First-principles data

crystal & symmetry & case & theory & remark & result & experimental value \\
\hline
decomposition of an adsorbed C6 chain to adsorbed CCCC and adsorbed C2 on the (321) surface of molybdenum & - & chain-C6: a chain of bare carbon atoms & optB88-vdW//rev-vdW-DF2 & not checked against measurements & reaction energy relative to isolated adsorbed species, without coadsorbate interactions -0.64 eV & - \\
α-Al$_2$O$_3$ & - & nitrogen–copper defect pair (N$_\text{O}$–Cu$_\text{i}$), ground-state configuration in each charge state & DFT-HSE06 & not checked against measurements & (+/0) defect level above the top of the valence band 3.85 eV; pressure derivative of the (+1/0) level position above the valence-band maximum 3 meV/GPa; shift per unit pressure of the (+1/0) trap depth measured from the conduction band edge, E$_C$ − E$_T$ 48 meV/GPa & - \\
breakdown of CCH$_2$CH$_2$CCCHCHC already adsorbed on iridium (111) into CCH$_2$CH$_2$C* and CCHCHC* & - & - & harmonic transition-state theory on r2SCAN+rVV10//rev-vdW-DF2 & the same calculation in rev-vdW-DF2 missed its lab check on barriers & lg(k$_{fwd}$/s⁻¹) at 200 °C -3.2; lg(k$_{fwd}$/s⁻¹) at 300 °C -0.3; lg(k$_{fwd}$/s⁻¹) at 400 °C 1.7; log10 of the site-normalized backward rate constant in s⁻¹ at unit coverages, 300 °C -5.3 & - \\
amorphous Ga-Zn oxide (Ga:Zn = 1:2) & - & Zn atom (neighbours O at 1.95, 2.10 and 2.16 Å; nearest metal Ga at 2.85 Å; 3.02 Å from the defect) with the most spin in its sphere at an O vacancy holding one H (charge 0; as H on metal; the missing O was bonded to 1 Ga and 3 Zn; nearest metals Ga at 1.8 Å, Zn at 2.1 Å, Zn at 2.2 Å, Zn at 3.0 Å and Ga at 3.3 Å) & LAK on r2SCAN geometries & not checked against measurements; a learned potential made the glass; the isotropic part lacks core polarization; this form is never the stable one in HSE06 & isotropic value of the ⁶⁷Zn hyperfine A tensor 697 MHz; zinc-67 principal hyperfine parameter A of smallest magnitude 685 MHz; intermediate-magnitude principal value of the ⁶⁷Zn hyperfine tensor 686 MHz; largest-magnitude principal value of the ⁶⁷Zn hyperfine tensor 719 MHz & - \\
a-SiO$_2$ with an OH site density of 4.1 sites/nm² & - & reaction O-H* + Hf(NO3)4 → O-Hf(NO3)3* + HNO3, in-plane cell area 1.45 nm², pressure of the gas 10 Pa & transition-state theory on r2SCAN+rVV10 & this method missed its lab check on sticking probabilities; one patch of a glass that a learned potential made; the slab has a lower form & log10 of the net turnover frequency in s⁻¹ at 150 °C, neglecting competing reactions 1.3; log10 of the net turnover frequency in s⁻¹ at 250 °C, neglecting competing reactions 1.4; log10 of the net turnover frequency in s⁻¹ at 350 °C, neglecting competing reactions 0.9; log10 of the net turnover frequency in s⁻¹ at 450 °C, neglecting competing reactions 0.4 & - \\
InGaZnO4 & P2/m & Sn on In's site next to a vacancy of O, with its cations ordered, on the In site with 6 O neighbours at a mean 2.19 Å and the O site with 3 In + 1 Zn neighbours at a mean 2.12 Å, net spin 1 μB at charge +2 and 0 μB at charge +1 & DFT-r2SCAN & one charge is never the lowest (negative U); the pair isn't bound at some charges; such barriers missed their lab check, and real ones can be far lower & classical barrier to electron trapping by the defect in charge state +2, from configuration-coordinate curves 0.00 eV; Marcus barrier for electron capture in charge state +2 0.00 eV; non-radiative hole-capture barrier by Marcus theory, starting from charge state +1 0.01 eV & - \\
isolated slab with 8 metal-atom layers built from bulk ferroelectric Pca21 HfO$_2$ in the (101) orientation & - & polar c axis, 1×2 supercell, 1 OH⁻ adsorbed on the positive surface and as many H⁺ on the negative surface per 73 Å² cell & one-shot HSE06 on r2SCAN+rVV10 orbitals and geometries & not checked against measurements; sensitive to the arrangement of H; the k-mesh can miss a band edge & ionization potential (IP) on the positive-polarization side 6.07 eV; E$_{vac}$ − E$_{VBM}$ at the negative polar surface 7.00 eV; E$_{ea}$ (positively polarised face) 1.91 eV; P− surface electron affinity 2.84 eV; calculated band gap (counting any surface states) 4.2 eV & - \\
pristine RuAl (110) facet & - & surface Ru atom (bonded to 6 Al and 4 Ru, and to O of the adsorbate; level with the adsorbate-free surface's top heavy atom; one of 4 alike) beside reacted O3 (split into 3 × O (on Al and Ru)), θ = 1.00 nm⁻² & r2SCAN+rVV10 & other products may be lower & minimum bond distance r$_{min}$(Ru–Al) 2.50 Å; largest bond length d(Ru–Al) 2.82 Å; Ru-Ru bond length (min) 2.89 Å; d$_{max}$(Ru–Ru) 3.01 Å; Ru(surface)-O(adsorbate) bond distance 2.02 Å & - \\
homogeneous gas-phase silylation step SiHCl$_3$ + Si$_2$H$_6$ → SiH$_3$SiCl$_3$ + SiH$_4$ & - & - & transition-state theory with Eckart tunneling on PBE0-D3(BJ)//ωB97X-D3(BJ) & not checked against measurements & log10 k at 100 °C (high-pressure limit, k in cm³ molecule⁻¹ s⁻¹) -47.9; log10 k at 200 °C (high-pressure limit, k in cm³ molecule⁻¹ s⁻¹) -40.9; log10 k at 300 °C (high-pressure limit, k in cm³ molecule⁻¹ s⁻¹) -36.3; log10 k at 400 °C (high-pressure limit, k in cm³ molecule⁻¹ s⁻¹) -33.0 & - \\
zinc-blende GaAs & F-43m & Mo on Ga's site, charge +1, 2 unpaired electrons, no free-carrier scattering, 1e20 defects/cm³ & HSE06 (partly with r2SCAN force constants) + T-matrix and Boltzmann transport & the same calculation in r2SCAN missed its lab check on dopants that give free carriers; the defect's scattering is probably a little low; leaves out scattering by the defect's spin or reorientation; from a small supercell, whose images affect the defect strongly & relative reduction in κ$_{ph}$ (300 K) 28 %; defect-induced thermal resistivity at 300 K 8.3 m K/kW & - \\
gaseous SiMeI2⁺ & - & cation of: diiodo(methyl)silicon & ωB97M-V//ωB97X-D3(BJ) & - & 2S+1 (ground state) 1 & - \\
gaseous In(OH2) & - & name: aquaindium & ωB97M-V//ωB97X-D3(BJ) & - & cation energy change on optimisation from the neutral molecule's geometry -0.05 eV & - \\
CH$_3$NH(ads) → CH$_2$NH(ads) + H(ads) on ε-TaN(10$\bar{1}$1) (N termination) & - & - & rev-vdW-DF2 & this method missed its lab check & reaction barrier measured from the adsorbed reactant 0.95 eV & - \\
gaseous NO & - & partial pressure 10 Pa in 100 Pa of N$_2$ & unimolecular rate theory on CCSD(T)//PBE0-D3(BJ) & the same calculation in ωB97M-V missed its lab check on main-group rates & log10(k$_{max}$ / s⁻¹) for total one-step unimolecular decomposition at 100 °C, with k$_{max}$ an upper bound -78.0; log10(k$_{max}$ / s⁻¹) for total one-step unimolecular decomposition at 200 °C, with k$_{max}$ an upper bound -60.1; log10(k$_{max}$ / s⁻¹) for total one-step unimolecular decomposition at 300 °C, with k$_{max}$ an upper bound -48.4; log10(k$_{max}$ / s⁻¹) for total one-step unimolecular decomposition at 400 °C, with k$_{max}$ an upper bound -40.2 & - \\
single Mo atom on free-standing monolayer 1H-WS$_2$ with a single W vacancy & - & at its adsorption site & r2SCAN+rVV10 & this method missed its lab check & distance from the sheet's mid-plane 0.00 Å & - \\
(100) slab in vacuum with 5 cation layers cleaved from bulk rock-salt ZnO (space group Fm-3m) & - & clean surface & one-shot HSE06 on r2SCAN+rVV10 orbitals and geometries & not checked against measurements; the k-mesh can miss a band edge & electron affinity (EA) based on the bulk conduction band edge, averaged over the top and bottom surfaces 3.52 eV & - \\
polar orthorhombic (Pca21) Hf0.5Zr0.5O2 with Ca on 3.12% of the cation sites and compensating vacancies on 1.56% of the O sites & - & (001) film at -1% biaxial strain, one quasi-random Zr16Hf15CaO63 cell & DFT (LDA) & not checked against measurements & cell parameter a 5.147 Å; lattice constant b 4.951 Å; c-axis lattice parameter 5.071 Å & - \\
BN & F-43m & interstitial B, charge +3, atom: B with 4 N at 1.52 Å and 6 B at 1.96 Å, part of the defect & PBEsol ΔSCF on r2SCAN geometries & such values missed their lab check, which had only other elements & B 1s BE shift vs. pristine crystal 5.26 eV & - \\
clean Si(111)-2×2 with adatoms & - & gain peak (mostly the symmetric C-H stretch of CH3 bonded to Si) in the infrared difference spectrum (after less before, reacting groups only, field normal to the surface, 20 cm-1 line width) of the step SiH3CH3(g) → SiH2CH3* + H* (at an adatom and the nearest rest atom (bare Si and bare Si)), 1.5 nm² cell & r2SCAN+rVV10 & not checked against measurements; this method's intensities are noisy on Si and Ge, and weak ones by twofold or more; the product may have lower forms & height-matched single-line IR intensity gained per simulation cell 1.5 km/mol & - \\
monoclinic ZrO$_2$ & P2$_1$/c & zirconium-site hafnium, charge 0, atom: Zr with 7 O at 2.05 to 2.28 Å, 3.9 Å from the defect & r2SCAN ΔSCF & such values missed their lab check, which had only other elements & Zr 3d BE shift vs. pristine crystal -0.01 eV; initial-state component of the zirconium 3d XPS chemical shift, referenced to the defect-free host -0.01 eV; final-state term of the Zr 3d CLS (referenced to the defect-free bulk) 0.00 eV & - \\
TiO$_2$:Zn (rutile, 1 Zn_Ti + 1 V_O in 16 f.u.) & - & minimum-energy configuration among those examined, no residual stress, sp. gr. Cm & r2SCAN+rVV10 & not checked against measurements & effective coordination number (ECoN) of Zn 4.9; maximum atomic displacement of Zn relative to its ideal position 0.27 Å; maximum atomic displacement of O relative to its ideal position 0.25 Å & - \\
4H-SiC & P63mc & Te on C's site, 4H polytype, quasi-cubic (k) C site, charge +2, no free-carrier scattering, 1e20 defects/cm³, averaged over directions & PBEsol (partly with r2SCAN force constants) + T-matrix and Boltzmann transport & the same calculation in r2SCAN missed its lab check on dopants that give free carriers; the defect's scattering is probably a little low; from a small supercell, whose images affect the defect strongly & κ$_L$ at 200 K 188 W m-1 K-1; κ$_L$ at 400 K 104 W m-1 K-1; κ$_L$ at 600 K 76.0 W m-1 K-1 & - \\
reaction ScCl3* + AlCl2* → AlCl3* + ScCl2* on the Al/Sc-terminated Al3Sc(111) surface & - & - & rev-vdW-DF2 & this method puts whole depositions too far uphill & reaction energy relative to isolated adsorbed species, without coadsorbate interactions 0.88 eV & - \\
cubic InP & F$\bar{4}$3m & under (111)[1$\bar{1}$0] shear, all other stress components relaxed & DFT-r2SCAN & - & volumetric strain at a shear strain of 1.4% 0.0 %; volumetric strain at a shear strain of 3.5% -0.1 %; volumetric strain at a shear strain of 7% -0.2 %; volumetric strain at a shear strain of 10.5% -0.3 %; volumetric strain at a shear strain of 14% -0.6 %; volumetric strain at a shear strain of 17.5% -1.0 % & - \\
amorphous In-Ga-O with In:Ga = 1:1 & - & Ga atom (bonded to 4 O; 3.34 Å from the defect) at interstitial H (charge -1; as a hydroxyl; nearest metals In at 2.6 Å, In at 2.7 Å, Ga at 2.8 Å, In at 2.8 Å and In at 3.0 Å) & LAK on r2SCAN geometries & such values missed their lab check; a learned potential made the glass; the structure isn't a minimum in HSE06; metals trap two of the electrons, and in HSE06 such forms are almost never as stable as charge +1; includes a lasting rearrangement of the glass; the sign means little, as η is near 1 & quadrupole interaction constant C_Q of the ⁷¹Ga nucleus -15.5 MHz & - \\
Cu(CH3N(CH3)CH2C(CH3)O)(dmap) adsorbed on Cu(111) & - & dmap: 1-dimethylamino-2-propoxide & RPBE//rev-vdW-DF2 & the same calculation in rev-vdW-DF2 missed its lab check & energy of formation from Cu(s), CH$_4$(g), H$_2$O(g), NH$_3$(g) and H$_2$(g) 13.14 eV & - \\
isolated Rh adatom at an Bi-alloyed A-type step edge on Rh(111) (Bi in alternate edge sites) & - & - & DFT-PBEsol & the adatom is metastable, as it's lower once it enters or rearranges the surface; the added element's arrangement is assumed & energy change for attachment to the step from the lower terrace, relative to the terrace site -1.059 eV & - \\
monoclinic WCl$_4$ & C2/m & - & optB88-vdW//rev-vdW-DF2 & not checked against measurements; has imaginary modes & ΔE$_f$ -1.1 eV/atom & formation enthalpy = -443.5 kJ/mol \\
bond scission of adsorbed CH$_3$CH$_2$CH$_2$CH$_2$ that gives CH$_3$CH$_2$CHCH$_2$* and H* on ruthenium (10$\bar{1}$5) & - & - & harmonic transition-state theory on rev-vdW-DF2 & this method missed its lab check on barriers & lg(k$_{fwd}$/s⁻¹) at 200 °C 13.0; lg(k$_{fwd}$/s⁻¹) at 300 °C 13.1; lg(k$_{fwd}$/s⁻¹) at 400 °C 13.1; log10 of the site-normalized backward rate constant in s⁻¹ at unit coverages, 300 °C 6.8 & - \\
the reaction CCCC* → CCC* + C* on Al-terminated γ-TiAl(110) & - & - & optB88-vdW//rev-vdW-DF2 & the same calculation in rev-vdW-DF2 missed its lab check; the surface itself rearranges & reaction barrier measured from the adsorbed reactant 0.89 eV & - \\
the gas-phase reaction ScH3 + NH3 → ScH2(NH2) + H2 & - & - & CCSD(T)//PBE0-D3(BJ) & not checked against measurements & reaction enthalpy at 298 K -124.9 kJ/mol & - \\
pristine tungsten (110) surface & - & one impact of a neutral 25 eV F atom, perpendicular incidence, nominal impact point 0.1 Å from the topmost W, incidence axis 0.10 Å from W in the top layer and 1.48 Å from W 2.1 Å below that layer, T$_s$ = 0 K, depth zero at the host's topmost atom and increasing into the bulk & r2SCAN molecular dynamics & the pseudopotentials make the closest collision's repulsion too high; one trajectory, not a mean & depth coordinate of the projectile at time 23.2 fs -2.38 Å & - \\